DFT results

| Compound | Case | Functional | Remark | Result |
|---|---|---|---|---|
| hydroxylated m-HfO2(-111) with terminal and bridging OH coverages of 2.3 and 2.3 nm⁻² | C atom (bonded to 3 H and C; one of 2 alike) of intact adsorbed Hf(MeCp)2Me(OMe), surface coverage 0.76 nm⁻² | r2SCAN ΔSCF on r2SCAN+rVV10 geometries | not checked against measurements | initial-state part of the C 1s shift (relative to C bonded to 3 H and C in gaseous Hf(MeCp)2Me(OMe)) 0.40 eV |
| non-crystalline In–Ga–Zn oxide with [In]:[Ga]:[Zn] = 3:1:2 | O atom (of a hydroxyl; neighbours In at 2.14 Å (which has 6 O), In at 2.31 Å (6 O), In at 2.46 Å (6 O); H at 0.977 Å; 0.98 Å from the defect) at interstitial H (charge +1; as a hydroxyl; nearest metals In at 2.6 Å, In at 2.7 Å, In at 2.8 Å, Ga at 2.8 Å and In at 2.9 Å), broadening width 1 eV, energies corrected to reproduce the experimental peak in ZnO | LAK with a full core hole on r2SCAN geometries | not checked against measurements; a learned potential made the glass | maximum cross-section σ_max of the 1st of 2 O K-edge absorption peaks 1.57 Mb; O K-edge absorption cross section at the 2nd of 2 peaks 0.88 Mb |
| underdense amorphous InGaZnO4 of density 5.53 g/cm³ | O atom (neighbours Ga at 1.83 Å (which has 4 O), Ga at 1.86 Å (4 O), In at 2.25 Å (6 O)), no defects, quench #5, broadening = 1 eV, energy calibrated to expt. ZnO peak | LAK with a full core hole on r2SCAN geometries | such values missed their lab check; a learned potential made the glass | oxygen K-edge XAS onset (0.25 Mb cross-section threshold) 532.30 eV; centre of gravity of the oxygen K-edge X-ray absorption spectrum over 528–548 eV 538.64 eV; O K-edge XANES peak energy (peak 1 of 4) 534.6 eV; energy of the 2nd of 4 peaks in the O K-edge XANES 538.9 eV; energy of the 3rd of 4 absorption maxima at the oxygen K edge 541.9 eV; O K-edge NEXAFS peak position (4th of 4) 544.1 eV |
| C on Si's site near the interface of nitrided SiO2 on the polar faces of 4H-SiC | 0.9 Å into the amorphous SiO2 from interface 2, the C face, (000-1), of 4H-SiC against nitrided SiO2, at a site bonded to 1 C + 3 O | r²SCAN | one site in one model; one charge is only metastable; includes a wider rearrangement of the stack; not converged with the cell's size; the same calculation in HSE06 missed its lab check | thermodynamic charge-state transition energy (+2/0) measured from the valence band top of 4H-SiC -0.75 eV |
| vapor-phase conversion of NbI5 and SiH(CH3)3 into NbHI4 and SiI(CH3)3 by exchange of ligands | - | PW6B95-D3(BJ)//ωB97X-D3(BJ) | not checked against measurements | H(products) − H(reactants) at 298 K -6.3 kJ mol⁻¹ |
| NH3* → NH2* + H* on Mo(321) precovered with 6.3 I/nm² | 1.11 nm² of surface per periodic cell | RPBE//rev-vdW-DF2 | not checked against measurements | ΔE_rxn (species adsorbed separately) -0.52 eV |
| antimonselite (Sb2Se3) | Nb_Sb, 4c Wyckoff site, 6 Se neighbors, mean distance 2.95 Å | r2SCAN+rVV10 | this charge state isn't settled | minimum Nb–Se interatomic distance in charge state +2 2.60 Å; Δr(Nb) from the lattice site, q = +2 0.65 Å; minimum Nb–Se interatomic distance in charge state +1 2.68 Å; Δr(Nb) from the lattice site, q = +1 0.46 Å; minimum Nb–Se interatomic distance in charge state 0 2.72 Å; Δr(Nb) from the lattice site, q = 0 0.47 Å |
| a-SiO2 bearing 4.1 Si–CH3 groups per nm² | one impact of a neutral 35 eV Ar atom, normal incidence, aimed 0.1 Å from the middle of the widest gap between the top atoms, path passing 1.83 Å from O 1.7 Å below the top and 1.53 Å from O 2.5 Å below the top, slab at 0 K | r2SCAN molecular dynamics | not checked against measurements; a longer run might end differently; one trajectory, not a mean; a learned potential made the glass | no. of slab bonds still broken at the end 0.00 |
| hydroxyl-terminated alpha-Al2O3(0001) with 5.1 terminal and 5.1 bridging OH groups per square nanometer | O atom (bonded to H and C; accepting an H bond from O, donating an H bond to O) of intact adsorbed acetic acid, surface coverage 0.73 nm⁻² | r2SCAN on r2SCAN+rVV10 geometries | a bond of the surface opens | O Bader charge (ground state) -1.24 e; QTAIM charge of O in the presence of the core hole, including the hole's charge -0.72 e; Bader electron gain ΔN of the adsorbate in response to core ionization (overestimates the transferred charge) 0.19 |
| beta-Ga2O3 | (Ge_Ga + N_O) complex, ground-state structure at each charge state q | DD-r2SCAN | the pair may not be bound; its two charges lie on unlike sites or axes; not checked against measurements | transition level ε(+2/+1) measured from the VBM 1.41 eV; pressure derivative of the (+2/+1) level position above the valence-band maximum -4 meV/GPa; pressure coefficient of the (+2/+1) transition level relative to the conduction band, as depth below the CBM 49 meV/GPa |
| 4H-SiC | (C_Si + Mg_Si) complex, ground-state structure at each charge state q | HSE | the spin is unsure; not checked against measurements | V_rel (q = 0) 2.7 Å³; strain derivative of the formation energy in charge state 0 under tensile biaxial strain in the (001) plane -115 meV/%; strain sensitivity of the defect formation energy under [100] uniaxial tensile stress, signed minimum over orientations (q = 0) -108 meV/%; dE_f/dε for uniaxial stress ∥ [100] (ε > 0 in tension, q = 0, max. over orientations) 64 meV/% |
| the reaction (Cp)* → CHCHCHCHCH* on Si-terminated Mo5Si3(110) | - | harmonic transition-state theory on rev-vdW-DF2 | this method missed its lab check on barriers | log₁₀ of the forward rate constant kf (s⁻¹) at 200 °C 6.7; log₁₀ of the forward rate constant kf (s⁻¹) at 300 °C 7.8; log₁₀ of the forward rate constant kf (s⁻¹) at 400 °C 8.6; log10 kb(300 °C) in s⁻¹, backward reaction 4.5 |